When KLiNb2O6 (space group R32) is calculated with TPSS, the electron effective mass is 0.49 electron masses. We ran r2SCAN+rVV10 on Zn₂GeO₃ (space group No. 156) and found that its electron effective mass is 0.29 electron masses. We ran r²SCAN on Ga2AlN3 (space group P63mc) (+3.38% shear strain between [0001] and [11-20]) and found that its electron effective mass is 0.22 electron masses. When cubic SrHfO3 (space group Pm-3m) (at 8 GPa) is calculated with GGA-PBE, the electron effective mass is 0.47 electron masses. We ran mBJ on Al₂O₃ (space group No. 148) and found that its electron effective mass is 0.43 electron masses. We ran GGA-PBE on GaFe₃O₆ (space group No. 146) (remark: doubtful) and found that its electron effective mass is 2.98 electron masses. We ran GFN1-xTB (tight binding) on GeSi7 (space group Amm2) (-0.5% biaxial strain in the (100) plane) (remark: doubtful: the gap is so narrow that the bands may be inverted) and found that its electron effective mass is 0.29 electron masses. When BaAl₂HfO₆ (space group No. 121) is calculated with revTPSS, the electron effective mass is 1.65 electron masses. When LuScSi₂O₇ (space group No. 12) (C2 order with 67% unlike pairs) is calculated with GGA-PBEsol, the electron effective mass is 2.19 electron masses. When NaBrF (space group No. 139) is calculated with optB88-vdW, the electron effective mass is 0.68 electron masses. We ran GGA-PBEsol on a nanosheet of PtO₂ and found that its electron effective mass is 1.53 electron masses. We ran AM05 on YScTa₂O₈ (space group No. 3) (remark: doubtful) and found that its electron effective mass is 3.07 electron masses.